Simulation summary

Compound; Space group; System; Theory; Result
RuNi5; Amm2; +3.6% biaxial strain in the (010) plane; DFT-PBEsol; "maximum first-shell bond length around nickel 2.615 Å; out-of-plane strain normal to (010) -2.505 %"
Ru3Ni2Al5; P2/m, no. 10; under biaxial strain of -0.75% in the (001) plane; DFT (r2SCAN); "maximum first-shell bond length around nickel 3.000 Å; out-of-plane strain normal to (001) 0.553 %"
Co6PtNi; C2/m; +2.4% uniaxial strain along [100]; DFT-PBEsol; "maximum first-shell bond length around nickel 2.550 Å; average lateral strain -0.773 %"
RuNiCu; Imm2, no. 44; at 2.5 GPa; DFT (r2SCAN); "maximum first-shell bond length around nickel 2.616 Å; volumetric change -1.056 %"